First-principles data

[r2SCAN on HSE06 geometries] β-gallia, Be–Mg defect pair (Be_Ga–Mg_Ga), charge -1, spin 1/2, on the Ga site with 4 O at a mean 1.84 Å and the Ga site with 6 O at a mean 2.00 Å, about C1 symmetry, nucleus: Ga with 4 O at 1.83 to 1.86 Å, 3.53 Å from the atom with the most spin (remark: the isotropic part lacks core polarization; in a test radical the isotropic part was over 25% off the all-electron value): ⁶⁹Ga isotropic hyperfine coupling = -17.1 MHz, Ga-69 dipolar hyperfine constant A_dip (A∥ = A_iso + 2A_dip) = 0.50 MHz
[hybrid DFT (HSE06)] alpha-gallium mononitride, Ca–Sn defect pair (Ca_Ga–Sn_Ga), charge +1, spin 1/2, about C1 symmetry, nucleus: Ga with 4 N at 1.92 to 1.95 Å, 1.95 Å from the atom with the most spin (remark: the isotropic part lacks core polarization): ⁶⁹Ga isotropic hyperfine coupling = -97.9 MHz, Ga-69 dipolar hyperfine constant A_dip (A∥ = A_iso + 2A_dip) = 1.28 MHz
[DD-PBE0 on HSE06 geometries] ZB gallium monoarsenide, S–H defect pair (S_As–H_i), charge +1, spin 1/2, about C3v symmetry, nucleus: Ga with 4 As at 2.44 to 2.45 Å, 5.86 Å from the atom with the most spin, mean of 3 alike (remark: this charge is never the stable one; the isotropic part lacks core polarization): ⁶⁹Ga isotropic hyperfine coupling = 22.1 MHz, Ga-69 dipolar hyperfine constant A_dip (A∥ = A_iso + 2A_dip) = 1.35 MHz